MgScMoO4 (space group Imma), at 600 K / r²SCAN+U / κ_L along a 14 W/(m K) / lattice thermal conductivity along the b axis 13 W/(m K) / lattice thermal conductivity along the c axis 14 W/(m K)
Ca3C3Se (space group P-6m2, no. 187), at 300 kelvin / r²SCAN / grain-interior phonon thermal conductivity parallel to a at 100 nm grain size 1.8 W/(m K) / κ_L ∥ b (within one 100 nm grain) 1.8 W/(m K) / lattice thermal conductivity along the c axis within a single 100 nm grain 1.7 W/(m K)
WOF3 (space group P212121, no. 19), at 300 kelvin / r²SCAN+U / phonon thermal conductivity (κ_ph) 2.4 W/(m K) / isotopically pure κ_ph 2.4 W/(m K) / lattice contribution to the thermal conductivity with 100 nm grains 1.9 W/(m K) / phononic thermal diffusivity 0.97 mm²/s / heat capacity at constant volume (C_v) 2.51 MJ/(m³ K) / anharmonic linewidth/frequency (heat-capacity-weighted, %) 2.4
defect chalcopyrite cadmium selenogallate (space group I-4, no. 82) / r²SCAN+rVV10 and r²SCAN / α_e 0.465 / polaronic binding energy of a conduction electron 12 meV / polaron effective mass m*_p (electron) 0.18 m_0 / α_h 0.916 / E_b (hole polaron) 24 meV / hole polaron effective mass 0.84 m_0
sternbergite (AgFe2S3) (space group Cmce), at 300 K / r²SCAN / κ-weighted median phonon group velocity for transport along the least conductive direction 1.3 km/s / τ_median of heat carriers along the axis of smallest κ 37 ps
BiMnSe2Br (space group Pnma, no. 62), at 300 kelvin / r²SCAN+rVV10 / phonon thermal conductivity (κ_ph) 1.1 W/(m K) / isotopically pure κ_ph 1.1 W/(m K) / lattice contribution to the thermal conductivity with 100 nm grains 0.87 W/(m K) / phononic thermal diffusivity 0.68 mm²/s / heat capacity at constant volume (C_v) 1.58 MJ/(m³ K) / anharmonic linewidth/frequency (heat-capacity-weighted, %) 3.8
zinc selenite (space group Pnma, no. 62), at 300 kelvin / r²SCAN / heat-carrier mean free path (median) 5.5 nm / median heat-carrier speed 2.5 km/s / median relaxation time τ of the heat carriers 2.0 ps
dibismuth tritelluride (space group P-3m1, no. 164), holes in the valence band / r²SCAN with spin–orbit coupling (remark: The undoped crystal's own electrons and holes change the coefficient by 10 μV/K or more up to 10¹⁹ per cm³ at 300 K, up to 10²⁰ at 600 K and up to 10²⁰ at 900 K, and the second set's often at heavier doping and lower temperature too. Those values, of which some even have their sign reversed, hang on the gap, and on giving electrons and holes the same relaxation time. r2SCAN usually makes a gap too narrow. HSE06 gives these bands a gap of 0.11 eV) / S at carrier concentration 1e+18 cm⁻³ and T = 300 K 9 μV/K / S at carrier concentration 1e+19 cm⁻³ and T = 300 K 258 μV/K / S at carrier concentration 1e+20 cm⁻³ and T = 300 K 121 μV/K / S at carrier concentration 1e+21 cm⁻³ and T = 300 K 57 μV/K
SrCr4Se8 (space group R-3m, no. 166), at 600 kelvin / r²SCAN+rVV10 / heat-carrier mean free path (median) 14 nm / median heat-carrier speed 2.0 km/s / median relaxation time τ of the heat carriers 6.3 ps
Mg2P2Se6 (space group R-3, no. 148), at 300 kelvin / r²SCAN+rVV10 / 3rd-order/2nd-order force ratio in percent for thermal displacements with classical statistics 16 / percentage of the inverse lifetime of heat-carrying phonons due to four-phonon collisions 8 / percentage of κ_lat carried by phonon coherences 2
tungstia (space group P-421m, no. 113) / r²SCAN with spin–orbit coupling / undoped electrical conductivity over relaxation time at 900 K 0.0013 ×10¹⁸ per Ω m s
BiB2O4F (space group P32, no. 145), at 600 kelvin / r²SCAN / 3rd-order/2nd-order force ratio in percent for thermal displacements with classical statistics 16 / percentage of the inverse lifetime of heat-carrying phonons due to four-phonon collisions 17 / percentage of κ_lat carried by phonon coherences 39